| Compound | System | Functional | Remark | Oxygen K-edge photoabsorption onset (defined by σ reaching 0.25 Mb) [eV] | O K-edge XAS centroid (528–548 eV) [eV] | 1st peak energy in O K-XANES (of 3 peaks) [eV] | hν at the 2nd of 3 O K-edge absorption maxima [eV] | O K-edge XANES peak position (peak 3 of 3) [eV] |
|---|---|---|---|---|---|---|---|---|
| non-crystalline Ga-Zn oxide of metal composition Ga:Zn = 2:1 | O atom (neighbours Ga at 1.83 Å (which has 5 O), Ga at 1.85 Å (4 O), Zn at 1.99 Å (4 O)), melt-quench model no. 4, without defects, 1 eV smearing, energy calibration from the experimental ZnO peak position | LAK with a full core hole on r2SCAN geometries | such values missed their lab check; a learned potential made the glass | 532.14 | 539.02 | 533.4 | 538.4 | 545.3 |